Computed values

Crystal  Symmetry  Case  Theory  Remark  Work function [eV]
CrIr5  P-62m  (10-10) surface, 8.1 Å film  HSE  doubtful  4.8
Ti2Mo3Si3  Ibam, #72  (0 1 0)-oriented surface, t_film = 9.7 Å  HSE  -  4.7
TiNb3C2As2  P3m1  (11-20) surface, 6.5 Å film  HSE  -  4.2
Mg3RhAg2  P4/mmm, #123  (1 1 0)-oriented surface, t_film = 11.2 Å  GGA-PBEsol  -  4.1